DFT results

Hf2TiMoN2 (hafnium titanium molybdenum nitride) [No. 38], (010) surface, 3.7 Å film by TM -> workfunction 3.85 eV
VCoGe (vanadium cobalt germanide) [No. 62], (100) surface, 14.9 Å film by HSE06 -> workfunction 3.97 eV
VMoNbS6 [Cm], sheet, 1 layer by r²SCAN -> electron affinity (EA) 5.93 eV
Y-Pt-In compound Y4PtIn3 [No. 123], Ag_Pt, 1 in 4 by r2SCAN+SOC (remark: doubtful: it includes the strain energy of another functional's geometry) -> substitutional energy 1.63 eV
MgGe2O5 [C2/c] by DD-PBE0 -> computed largest spacing between adjacent energy levels near the Fermi level 5.716 eV, computed E_LUMO − E_HOMO 5.716 eV
CeRuSi3 (cerium ruthenium silicide) [No. 107], (100) surface, 4.1 Å film by HSE06 (remark: doubtful: it includes the strain energy of another functional's geometry) -> specific surface energy 1.64 J m-2
Nb2PdSi2 (niobium palladium silicide) [No. 127], Ti_Nb, 1 in 12 by rev-vdW-DF2 (remark: doubtful: it includes the strain energy of another functional's geometry) -> substitutional energy -0.56 eV
Mg4RhPd2Ag [R-3m], neutral Rh vacancy, 32-atom cell, from the pure elements by revTPSS (remark: doubtful: it includes the strain energy of another functional's geometry) -> ΔE_f 0.90 eV